crystal & case & theory & remark & C_Q(²H) [MHz] & η_Q \\
\hline
non-crystalline InGaZnO4 & H atom (neighbours Ga at 1.59 Å (which has 3 O), Zn at 2.18 Å (4 O); nearest O at 2.60 and 2.64 Å) at an O vacancy holding two H (charge 0; as two H on metals; the missing O was bonded to 1 In, 1 Ga and 1 Zn; nearest metals Ga at 1.9 Å, Zn at 2.3 Å, In at 2.5 Å, Ga at 2.8 Å and Ga at 3.1 Å) & LAK on r²SCAN geometries & such values missed their lab check, which had only other elements; a learned potential made the glass; includes a lasting rearrangement of the glass & 0.071 & 0.16 \\